* monoclinic PdSi2Se5 [Cm]: r2SCAN+rVV10 volume per atom 25.3 A^3/atom
* CuZn2BS4 [I-42m]: PBE E_f -0.57 eV/atom
* monoclinic Ni7V2O11 [Cm]: r2SCAN+U theoretical E_gap 0.33 eV
* triclinic Th(SeO3)F2 [P-1]: r2SCAN+rVV10 magnetization M 0.00 μ_B/atom
* KSnP [P63mc]: r2SCAN+rVV10 theoretical density 3.60 g/cm3, cohesive energy of the solid 3.11 eV/atom
* NaMn2AsS [P3m1]: r²SCAN theoretical density 3.85 g/cm3, signed distance to the hull of all other phases (positive above) 27 meV per atom, cohesive energy of the solid 3.50 eV/atom
* monoclinic Li2VO3 [C2/m]: r²SCAN volume per atom 8.5 A^3/atom
* hexagonal YAuSn [P6_3mc], compare: structure: RPBE against the same structure E − E_ref (RPBE, ref: lower-energy structure in the trial report) 39 meV per atom